Simulation summary

## Sr2TaNO3 (space group Immm, orthorhombic)
HSE06 results
maximum first-shell bond length around strontium: 2.855 Å

## SrZrSe3 (space group Pnma, orthorhombic)
r2SCAN results
maximum first-shell bond length around strontium: 3.460 Å

## SrP3 (space group C2/m), at 2 GPa
r2SCAN results
maximum first-shell bond length around strontium: 3.450 Å
volumetric strain: -3.572 %

## Sr2Au3Ag4 (space group Fmmm, orthorhombic), +1.5% uniaxial strain along [001]
r2SCAN results
maximum first-shell bond length around strontium: 3.843 Å
average transverse strain: -0.426 %

## Sr3GeO (space group Pnma), -2.4% uniaxial strain along [010]
r2SCAN results
maximum first-shell bond length around strontium: 2.580 Å
average transverse strain: 0.502 %

## SrCaIrGaO6 (space group Cm), -1% uniaxial strain along [001]
r2SCAN results
maximum first-shell bond length around strontium: 2.568 Å
average transverse strain: 0.364 %

## SrAg2SnS3Se (space group P1, triclinic), -0.75% uniaxial strain along [010]
HSE06 results
maximum first-shell bond length around strontium: 3.440 Å
average transverse strain: 0.246 %